DFT results

formula	space group	theory	result
trigonal C2 Hf3 N1	No. 164	DFT (PBEsol)	bulk modulus 259 GPa
Y5Al3	P63/mcm	r²SCAN+rVV10	calculated band gap 0.00 eV
rhombohedral Hg2 Ni1 O6 Te1	No. 148	DFT (r2SCAN)	density 9.59 g/cm³
tetragonal Al4 Ir1 Si2 Sr1	No. 123	DFT (r2SCAN)	shear modulus 60 GPa; Young's modulus 150 GPa
orthorhombic Ir1 Pm1 Si2	No. 63	DFT (r2SCAN)	volume 18.6 Å³ per atom
tetragonal Ag2 Ga1 In1 Se4	No. 82	DFT (r2SCAN)	density 5.62 g/cm³; energy above competing phases 1 meV/atom; cohesive energy 3.17 eV/atom
trigonal In1 S3 Si1	No. 162	r²SCAN, averaged at 300 K, over all directions	mean hole mass 1.69 mₑ
orthorhombic Hf1 O4 Sn1	No. 65	hybrid DFT (HSE06)	calculated least direct gap 4.15 eV; calculated band gap with spin-orbit coupling 4.16 eV; density 8.11 g/cm³; energy above competing phases 23 meV/atom